HSE06 hybrid DFT predicts that CdBe3Se4 (space group Pmn21) has a computed minimum direct energy gap of 3.59 eV.
r2SCAN+rVV10 predicts that monoclinic As$_{35}$Ga$_{18}$In$_{17}$MnTe (space group Pm) has a shear modulus G of 35 GPa and a Young's modulus E of 89 GPa.
r2SCAN meta-GGA predicts that tetragonal Pd$_{40}$Sc$_{7}$SiSn$_{8}$ (space group I4/mmm) has a total magnetic moment per atom of 0.00 Bohr magnetons per atom.
r2SCAN meta-GGA predicts that the (310) face of orthorhombic Ca$_{3}$Ge$_{5}$Lu$_{2}$ (space group Pnma) has a work function Φ of 3.44 eV.
HSE06+D3 predicts that triclinic AsCs$_{4}$S$_{3}$Ta (space group P1) has a computed E$_{g}$ of 2.62 eV.
r2SCAN meta-GGA predicts that ZnBeTe2 (space group R3m) has a heat of formation of -0.49 eV atom⁻¹.
r2SCAN+rVV10 predicts that orthorhombic BiPt$_{2}$Sb (space group Pmmn) has a density of 13.80 g/cc, a formation energy with respect to competing phases of -3 meV atom⁻¹, a cohesive energy E$_{c}$ of 4.75 eV atom⁻¹ and a total DOS at the Fermi energy of 0.44 per eV per atom.
r2SCAN meta-GGA predicts that tetragonal Ga$_{3}$NaSi (space group I4mm) (no spin) has a density of 4.44 g/cc, a cohesive energy E$_{c}$ of 2.96 eV atom⁻¹ and a total DOS at the Fermi energy of 0.166 per eV per atom.
QSGW gives Hg2Cd3TeS4 (space group I-4m2) a lowest direct quasiparticle bandgap at the QSGW level of 1.07 eV.
a learned potential, on slabs that it relaxed and DFT didn't gives Gd2O3 (space group R-3m) an average surface energy of the equilibrium crystal shape from slabs relaxed with a machine-learned potential rather than DFT of 0.89 J m⁻², a Wulff area fraction of the main facet family from slabs relaxed with a machine-learning potential but not with DFT of 55 %, a flatness of the Wulff polyhedron based on surface slabs relaxed only with a machine-learned force field of 2.35, a Wulff shape elongation (MLIP-relaxed slabs, no DFT relaxation) of 1 and an ECS sphericity from MLFF-relaxed slabs without DFT relaxation of 0.79.
r2SCAN meta-GGA gives the (010) face of orthorhombic BCMoNZr$_{2}$ (space group Cmcm) (slab: large) a NH$_{3}$ adsorption energy using the regularized-restored SCAN (r²SCAN) functional of -0.64 eV.
r2SCAN+rVV10 predicts that orthorhombic As$_{2}$GaIn (space group Pca2$_{1}$) has a V/N of 25.1 A^3/atom.
r2SCAN meta-GGA predicts that the (20$\bar{2}$1) face of trigonal Ba$_{2}$PdRh (space group P$\bar{3}$m1) has a work function Φ of 2.06 eV.
r2SCAN meta-GGA gives tetragonal O$_{5}$Sr$_{3}$Ti (space group P4/mmm) a density of 4.94 g/cc and a cohesive energy E$_{c}$ of 5.94 eV atom⁻¹.
HSE06 hybrid DFT predicts that NiGa2O4 (space group P4122) has a total magnetic moment per atom of 0.00 Bohr magnetons per atom.
r2SCAN+rVV10 predicts that tetragonal Ca$_{2}$MnMo$_{7}$NaO$_{32}$Sr$_{5}$ (space group P$\bar{4}$) has a total magnetic moment per atom of 0.00 Bohr magnetons per atom.
r2SCAN meta-GGA gives KSr7V4O16TeI (space group Cm) a computed E$_{g}$ of 1.95 eV.
r2SCAN meta-GGA gives tetragonal GeLaPd (space group I4$_{1}$md) a heat of formation of -1.01 eV atom⁻¹.
r2SCAN meta-GGA gives monoclinic CoGe$_{2}$Ir (space group P2$_{1}$/m) a maximum local magnetic moment of 1.14 μ_B, a volume magnetization μ$_{0M}$ of 0.00 T, an absolute spin polarisation at the Fermi level of 0.00 % and an energy of the lowest non-ferromagnetic order relative to the ferromagnetic state of -75 meV per magnetic atom.
r2SCAN meta-GGA predicts that orthorhombic Ba$_{3}$F$_{4}$HgS$_{2}$Se$_{2}$Sn (space group C222$_{1}$) has a total magnetic moment per atom of 0.00 Bohr magnetons per atom.
r2SCAN meta-GGA predicts that cubic Mo$_{2}$O$_{4}$Zn (space group F$\bar{4}$3m) (no spin) has a heat of formation of -1.77 eV atom⁻¹.
r2SCAN meta-GGA gives Ti5N4 (space group I4/m) a computed E$_{g}$ of 0.00 eV.
r2SCAN meta-GGA predicts that the (010) face of orthorhombic GeZr (space group Cmcm) has a work function Φ of 4.38 eV.
r2SCAN+rVV10 predicts that hexagonal BeSiSr (space group P6$_{3}$/mmc) has a shear modulus G of 51 GPa and a Young's modulus E of 120 GPa.